Simulation summary

r²SCAN run on α-Al2O3 (space group No. 167), Hf_Al–V_O, lowest-energy structure taken separately for each charge (remark: the supercell may bias an open shell's anisotropy; not checked against measurements) finished: rate of change of formation energy with (001) in-plane biaxial tensile strain at charge 0 = -198 meV/%, strain sensitivity of the defect formation energy under [100] uniaxial tensile stress, signed minimum over orientations (q = 0) = -88 meV/%, strain derivative of the defect formation energy for uniaxial stress along [100] (tensile strain positive), charge state 0, maximum over defect orientations = -34 meV/%